## otherwise H-terminated Si(001)-2×1, band of the antisymmetric Ge-H stretch of GeH3 bonded to Si (4 modes per cell) at the reacting site after the step Ge2H6(g) → GeH3* + GeH3* (at the two atoms of one dimer (bare Si and bare Si)), 2.4 nm² cell
PBEsol results
remark: the product may have lower forms
intensity-weighted mean harmonic frequency: 2081 cm⁻¹